crystal, space group, method, remark, formation enthalpy [eV per atom]
Pt3GeSi2, Cm, optB86b-vdW, doubtful: it includes the strain energy of another functional's geometry, -0.4